Simulation summary

Pb4 Se1 Sn1 Te4 (space group No. 160) | DFT (LDA) | volume: 30.7 A^3/atom
Ge4 Nb1 Zr1 (space group No. 22), with the lattice vectors of TiNbGe4 | DFT (r2SCAN) | nearest-neighbor distance averaged over all atoms: 2.621 angstrom | average of the 10 shortest interatomic distances from the Zr site: 2.801 angstrom
Li2SrGa2 (space group I4/mmm), +3% biaxial strain in the (001) plane, other dimensions held | DFT (PBEsol) | nearest-neighbor distance averaged over all atoms: 2.730 angstrom | maximum first-shell bond length around gallium: 2.708 angstrom
I2 Mn1, two-dimensional (2D) nanosheet, with the lattice vectors of MgI2 | DFT (r2SCAN) | largest on-site spin moment: 4.371 μ_B
dolomite-type Mg0.5Cd0.5CO3 (space group No. 148), biaxially strained by -1.5% in the (0001) plane | HSE06@PBE | calculated band gap E_g: 5.45 eV
Mn5Si3-type Nb5Si3 | DFT (PBEsol) (remark: doubtful: the average over energy may be far from the value at the Fermi level itself, and can even change the other way) | density of states within about 0.4 eV of the Fermi energy: 0.689 states/eV per atom
F4 Mg1 Ni1 (space group No. 65) | DFT (PBEsol) | largest on-site spin moment: 1.686 μ_B
Si2 V1 Zr1 (space group No. 11) | RPBE | density of states within about 0.2 eV of the Fermi energy: 0.616 states/eV per atom
K4SnO4 (space group P-43m) | HSE06@PBE | calculated band gap E_g: 4.27 eV
YP (space group Fm-3m) | DFT (PBEsol) | density of states within about 0.2 eV of the Fermi energy: 0.116 states/eV per atom | Hill-averaged shear modulus G_H: 61.75 GPa | E_VRH: 151.2 GPa | C11: 220.8 GPa | C12: 26.99 GPa | C44: 45.30 GPa
AuBiTe2 (space group P3m1) | MS2 | density of states within about 0.2 eV of the Fermi energy: 0.268 states/eV per atom | average Fermi velocity: 4.157 10⁵ m/s
Sc2 Se1 Sn2 Te4 (space group No. 8) | DFT (PBE) | reciprocal of the direction-averaged inverse hole effective mass: 0.245 m0